DFT results

reaction Rh(acac)(cod)* → Rh(cyclo[CCH2CH2CHCHCH2CH2CH])(acac)* + H* on Rh(211) precovered with 5.6 CH3 per nm², 1.78 nm² cell, acac: acetylacetonate, cod: 1,5-cyclooctadiene by harmonic transition-state theory on rev-vdW-DF2 (remark: this method missed its lab check on clean surfaces' barriers; may be too fast, as any rise to the separated fragments isn't counted) => log10 of the forward rate constant in s⁻¹ (200 °C) 9.3, log10 of the forward rate constant in s⁻¹ (300 °C) 9.9, log10 of the forward rate constant in s⁻¹ (400 °C) 10.3, log10 of the reaction probability per collision from the gas (300 °C, if the layer doesn't block it) -1.3